{"formula": "Ir3Cu4Al3", "sg": "P-1", "xc": "MS0", "density of states within about 0.4 eV of the Fermi energy [states/eV per atom]": 0.457}